DFT results

AlB₂N₃ (Amm2), at 2 GPa; HSE06@PBE; theoretical energy gap: 4.66 eV
ReCu (P4/mmm); DFT-PBE; V/N: 13.6 Å³/atom